DFT results

DFT-r2SCAN predicts that a nearest-neighbor Si_Hf–Hᵢ pair in monoclinic hafnium oxide (P2₁/c) (charge -1, C1 symmetry, atom: the defect's H, with 1 Si as neighbours) has a largest wavenumber from the one-atom partial Hessian (rest of the lattice frozen) of 2695 1/cm, a second-highest vibrational wavenumber from the single-atom partial Hessian (all other atoms frozen) of 930 1/cm and a lowest principal Einstein frequency of the atom with the rest of the lattice held fixed of 889 1/cm.

PBEsol at r²SCAN's lattice predicts that S on O's site next to interstitial F in α-quartz SiO2 (P3221) (charge 0, C1 symmetry, atom: the defect's F, with 1 Si as neighbours) has a largest wavenumber from the one-atom partial Hessian (rest of the lattice frozen) of 673 1/cm.